{"formula": "titanium disilicide (TiSi2)", "sg": "No. 70", "case": "sulfur atoms randomly occupying silicon lattice sites, 4% of Si sites, equivalent to 2.9 per 100 total lattice sites", "xc": "GGA-PBEsol", "minimum interatomic distance r_min for S-S pairs [Å]": 2.78, "d_min(S–Ti) [Å]": 2.41, "d_min(S–Si) [Å]": 2.40, "minimum interatomic distance r_min for Ti-Ti pairs [Å]": 3.01, "d_min(Ti–Si) [Å]": 2.48, "minimum interatomic distance r_min for Si-Si pairs [Å]": 2.43}